DFT results

r²SCAN predicts that orthorhombic Al₃GaCa₄ in #25 has an ε_2^inter(0.5 eV) of 12, an ε_2^inter(0.75 eV) of 14, an ε_2^inter(1 eV) of 21, an ε_2^inter(1.25 eV) of 25, an ε_2^inter(1.5 eV) of 29 and an ε_2^inter(2 eV) of 13. r2SCAN shifted to the HSE06 gap predicts that orthorhombic MnN₂H₄SO₄ in #56 has a direct absorption edge (α = 1 μm⁻¹) of 5.38 eV, a computed absorption threshold measured from the band-gap energy of 0.12 eV, a direct absorption edge (α = 10 μm⁻¹) of 5.49 eV, a direct optical absorption coefficient α at λ = 589 nm of 0.00 per μm and a limiting efficiency of a 0.5-micrometre-thick solar cell based on the direct absorption spectrum of 0.0 %. r2SCAN+U+rVV10 predicts that Rb2CrBrCl3 in Aea2 has an avg. spin mag. moment per Cr (own + induced) of 4 Bohr magnetons. r²SCAN gives tetragonal RuWTaTi in #99 (remark: metallic, and in good metals electrons carry most of the heat) an electronic contribution to the thermal conductivity at 300 K (Wiedemann–Franz law) of 74 W/mK, a Pugh's ratio B/G of 2.47, a longitudinal speed of sound of 5.21 km/s, a sound velocity v_T (shear mode) of 2.67 km/s, an average acoustic velocity of 2.99 km/s, a Debye characteristic temperature of 356 K and a κ_ph,min of 0.94 W/mK.